* V2FePtN (space group P4/mmm): r²SCAN magnitude of the V spin magnetic moment with spin-orbit coupling 0.66 μ_B, magnitude of the Fe spin magnetic moment with spin-orbit coupling 2.64 μ_B, net spin magnetisation including spin-orbit coupling 1.00 μB per formula unit
* cubic Ru$_{2}$NbHf (space group Fm$\bar{3}$m, cubic): r²SCAN magnitude of the Ru spin magnetic moment with spin-orbit coupling 0.17 μ_B, net spin magnetisation including spin-orbit coupling 0.28 μB per formula unit
* TaMn3Ni12 (space group P4/mmm): r²SCAN magnitude of the Mn spin magnetic moment with spin-orbit coupling 3.61 μ_B, net spin magnetisation including spin-orbit coupling 16.40 μB per formula unit
* tetragonal Pu$_{2}$TlO$_{2}$ (space group I4/mmm, tetragonal): r²SCAN magnitude of the Pu spin magnetic moment with spin-orbit coupling 4.05 μ_B